Calculated properties

compound, symmetry, method, result
Y2Pt2O7, Fd-3m, r2SCAN, bulk modulus 212 GPa
Pt9Zn2Ga, P4/mmm, r2SCAN, ω_p 5.36 eV; root mean square (RMS) electron velocity on the Fermi surface 4.57 ×10⁵ m/s; product of electrical resistivity ρ and carrier mean free path λ 8.70 ×10⁻¹⁶ Ω m²; plasma frequency along the direction where it is lowest 4.82 eV; highest plasma frequency ω_p in any direction 5.61 eV; ρ_0λ along the best axis 7.94 ×10⁻¹⁶ Ω m²